According to HSE06-D3(BJ)//r2SCAN+rVV10, the reaction O-H* + MoOCl4 → O-MoOCl3* + HCl at a full inhibitor layer of bis(dimethylamino)dimethylsilane (bound by SiMe2(NMe2)2 + H* → SiC4H12N* + C2H7N; 2.1 per nm²), less one molecule per cell, on amorphous SiO2 surface with an OH density of 4.1 nm⁻² (1.45 nm² supercell) (remark: not checked against measurements; its electronic state is in doubt; one patch of a glass that a learned potential made; the adsorbed precursor is ionized, so this holds only at about one per cell; the reference layer relaxed to a lower form; the slab has a lower form) has an E_a from the adsorbed state of 1.07 eV.
According to rev-vdW-DF2//r2SCAN+rVV10, the reaction Si2H6(g) → SiH3* + SiH3* (dissociative adsorption) at two neighbouring rebonded atoms at a step's foot (bare Ge and bare Ge) on otherwise H-terminated Si(001)-(2×1) with rebonded SB steps (4.73 nm² surface cell) (remark: r2SCAN+rVV10 missed its lab check on barriers) has an activation barrier from the adsorbed state of 0.33 eV, an apparent activation energy (TS relative to the separated reactants) of -0.28 eV, an E_a,rev of 1.96 eV and an overall kinetic barrier (largest cumulative energy climb between any state and a later one) of 0.33 eV.